When Al1 As3 Ga3 Sb1 [Amm2, no. 38] is calculated with r²SCAN, the energy of mixing from Ga3AlSb4 and Ga3AlAs4 in the Amm2 structure is 44.73 meV/atom.